Calculated properties

Within r²SCAN-D4/SMD//B3LYP-D4, the aqueous-phase reaction between H2O and In(OH)2(NH2)(H2O) forming NH3 and In(OH)3(H2O) (un-ionized molecules at 1 M in pure water, without explicit solvation) (remark: checked against only a few measurements) is found to have a Gibbs energy of reaction at 25 °C of 33.9 kJ/mol.

S on O's site in HfZrO4 (P-1) (an ordered alloy, on the 2i site with 1 Hf + 2 Zr + 1 O neighbours at a mean 2.20 Å) was studied in r2SCAN meta-GGA, where its Bader charge of the S atom (defect charge +6) equals 2.58 e, its Bader charge of the S atom (defect charge +4) equals 0.90 e, its Bader charge of the S atom (defect charge +2) equals -0.13 e and its Bader charge of the S atom (defect charge 0) equals -1.14 e.

missing N atom near the interface of a Si3N4 film on Si(111) (3.6 Å deep in the a-Si3N4 layer measured from interface 2, bonded to 3 Si) was studied in HSE06 hybrid DFT (remark: one site in one model; one charge is only metastable; the glass itself may hold the carrier; includes a wider rearrangement of the stack; the carrier is trapped on other atoms nearby; its rebonding leaves an atom further out short of a bond; not converged with the cell's size; this method missed its lab check; includes rebonding), where its vertical level above valence band of Si (charge +2 to +1) equals 1.11 eV, its relaxation energy after the vertical transition (charge +2 to +1) equals 1.45 eV and its mass-weighted displacement ΔQ between the charge states (+2/+1) equals 15.3 amu^½ Å.

gaseous IrH(CO)2⁻ (doublet, anion of: dicarbonylhydridoiridium) was studied in ωB97X-D3(BJ), where its Hirshfeld charge on the Ir atom equals -0.31 e, its Hirshfeld charge on the H atom equals -0.19 e, its least positive Hirshfeld charge on one carbonyl ligand equals -0.27 e, its most positive Hirshfeld charge on one carbonyl ligand equals -0.23 e, its Hirshfeld spin population on the Ir atom equals 0.66 and its Hirshfeld spin population on the H atom equals 0.04.

Within ωB97M-V//ωB97X-D3(BJ), the gas-phase dissociative electron attachment e⁻ + Ga(acac)3 → Ga(acac)2⁻ (rearranged) + acac (acac: acetylacetonato) (remark: not checked against measurements) is found to have a thermochemical threshold energy at 0 K of 2.30 eV.

Within r²SCAN+rVV10, Zr-doped tetragonal HfO2 (P42/nmc) with 25% of the cation sites substituted (unstressed, disorder represented by a single Hf24Zr8O64 quasirandom cell) (remark: this method missed its lab check) is found to have an energy relative to the polar Pca21 phase of 67.5 meV per formula unit.

the gas-phase reaction Al(EtCp) → AlH + cyclo[C(CHCH3)CHCHCHCH] was studied in CCSD(T)//PBE0-D3(BJ) (remark: not checked against measurements), where its reaction enthalpy at 298 K equals 278.0 kJ/mol.

Fe adatom on free-standing graphene with a 21.8° tilt grain boundary of pentagon-heptagon pairs was studied in RPBE on r²SCAN+rVV10 geometries (remark: the same calculation in r2SCAN+rVV10 missed its lab check), where its binding energy (at its deepest site, against the free atom, positive if bound) equals 0.61 eV, its energy relative to the free atom (at the transition state for passing through) equals 3.13 eV, its energy relative to an adatom on the pristine sheet (at its deepest site) equals -0.63 eV and its energy relative to an adatom on the pristine sheet (at the transition state for passing through) equals 3.10 eV.

The reaction [C5H9O2]* + HfCl4 → Cl* + [C5H9O2]HfCl3 at a full inhibitor layer of pivalic acid (bound by tBuCOOH + OH* → C5H9O2* + H2O; 2.8 per nm²), less one molecule per cell, on a-SiO2 slab with 4.1 surface OH per nm² (A = 1.45 nm², P = 10 Pa) was studied in transition-state theory on ωB97M-V//r²SCAN+rVV10 (remark: not checked against measurements; one patch of a glass that a learned potential made; the slab has a lower form; with estimated vibrations), where its log10 of the net rate per site in s⁻¹, ignoring competing reactions (150 °C) equals -5.0, its log10 of the net rate per site in s⁻¹, ignoring competing reactions (250 °C) equals -2.6 and its log10 of the net rate per site in s⁻¹, ignoring competing reactions (350 °C) equals -2.2.

CpH adsorbed on Mo/Si-terminated tetragonal MoSi2(110) was studied in optB88-vdW//rev-vdW-DF2 (remark: the same calculation in rev-vdW-DF2 missed its lab check), where its adsorption energy (negative if bound) equals -1.69 eV and its formation energy (against CH4(g) and H2(g)) equals 4.28 eV.

F⁻-induced Si–N bond scission in Si(NHSiH3)(NH2)2-NHSiH3 (a cluster representing silicon nitride) in water (3 additional explicit H₂O, etchant at 1 mol L⁻¹, associative reaction path) was studied in ωB97M-V/SMD//B3LYP-D4 (remark: this method missed its lab check; ωB97M-V's Si-N barriers are far below those from measured etch rates), where its Gibbs energy barrier at 25 °C (largest rise from the reactants or any minimum reached first) equals 79.9 kJ/mol, its log10 of the Eyring rate per bond in s⁻¹ (25 °C, 1 mol/L of etchant) equals -1.2 and its log10 of the second-order Eyring rate constant per bond in L mol⁻¹ s⁻¹ (25 °C, dilute limit) equals -1.2.

A suspended (110)-oriented film, 0.63 nm in thickness, of cubic ruthenium aluminide (Pm-3m, cubic) (3-atomic-layer slab, ordered F adsorption on the top side at a coverage of 7.9 × 10¹⁴ atoms/cm²) was studied in RPBE on rescaled r²SCAN geometries (remark: this method missed its lab check on elements' work functions), where its work function (mean of the top and bottom faces) equals 4.81 eV.